Computed values

Formula	Case	Theory	Remark	Thermochemical onset at 0 K [eV]
the gas-phase dissociative ionization e⁻ + HfF(NMe2)3 → HfF(NMe2)2⁺ + NMe2 + 2 e⁻	-	B2GP-PLYP-D3(BJ)//ωB97X-D3(BJ)	not checked against measurements	10.09
the gas-phase dissociative ionization e⁻ + VCl4 → VCl3 + Cl⁺ + 2 e⁻	-	PBE0-D3(BJ)//ωB97X-D3(BJ)	not checked against measurements	16.00
gas-phase ion-pair formation e⁻ + GeMe3(Me-amd) → GeMe2(Me-amd)⁺ + CH3⁻ + e⁻	Me-amd: N,N'-dimethylacetamidinato	PBE0-D3(BJ)//ωB97X-D3(BJ)	not checked against measurements	7.64
gas-phase ion-pair formation e⁻ + IrCp(CO)(NCMe) → IrCp(NCMe)⁻ + CO⁺ + e⁻	NCMe: acetonitrile	B2GP-PLYP-D3(BJ)//ωB97X-D3(BJ)	not checked against measurements; spin-contaminated	16.36
F⁺ + CF$_3$CHCF + 2e⁻ channel in electron ionization of gaseous CF$_3$CH=CF$_2$	parent molecule: 1,1,3,3,3-pentafluoropropene	CCSD(T)//ωB97X-D3(BJ)	-	22.78
dissociative attachment process e + TeBr$_4$ → Br⁻ + TeBr$_3$ in the gas phase	-	PBE0-D3(BJ)//ωB97X-D3(BJ)	not checked against measurements	-1.42
gas-phase dissociative ionization e⁻ + TaEtCl2 → TaEtCl + Cl⁺ + 2 e⁻	-	B2GP-PLYP-D3(BJ)//ωB97X-D3(BJ)	not checked against measurements; a ground state's spin is unsure	17.65
CHFCN + F⁺ + 2e⁻ channel in the electron ionization of gas-phase CHF$_2$CN	parent molecule: difluoroacetonitrile	PBE0-D3(BJ)//ωB97X-D3(BJ)	-	21.78
gas-phase ion-pair formation e⁻ + Ga(hfac) → Ga⁺ + hfac⁻ + e⁻	hfac: hexafluoroacetylacetonato	B2GP-PLYP-D3(BJ)//ωB97X-D3(BJ)	not checked against measurements	6.61
gas-phase dissociative electron attachment e⁻ + CF2=CFCH=CH2 → CH2CHCFCF⁻ + F	parent molecule: 1,1,2-trifluoro-1,3-butadiene	B2GP-PLYP-D3(BJ)//ωB97X-D3(BJ)	not checked against measurements	3.15
CoClBr + Br⁺ + 2e⁻ channel in the electron ionization of gas-phase CoClBr$_2$	-	CCSD(T)//ωB97X-D3(BJ)	not checked against measurements; some of this molecule's thresholds have a large triples correction	12.99
the gas-phase dissociative electron attachment e⁻ + AsH(NH2) → As(NH2)⁻ + H	-	CCSD(T)//ωB97X-D3(BJ)	not checked against measurements	2.16
the gas-phase ion-pair formation e⁻ + BMe2(OiPr) → BMe(OiPr)⁺ + CH3⁻ + e⁻	-	ωB97M-V//ωB97X-D3(BJ)	not checked against measurements	9.66
gas-phase dissociative ionization e⁻ + IrCp(CO)(PMe3) → IrCp(CO)⁺ + PMe3 + 2 e⁻	-	PBE0-D3(BJ)//ωB97X-D3(BJ)	not checked against measurements	10.13
the gas-phase dissociative electron attachment e⁻ + ScOCl → ScO + Cl⁻	-	ωB97M-V//ωB97X-D3(BJ)	not checked against measurements	1.26
the gas-phase ion-pair formation e⁻ + NiCl2(NMe3) → NiCl2⁻ + NMe3⁺ + e⁻	-	r2SCAN-D4//ωB97X-D3(BJ)	not checked against measurements	6.19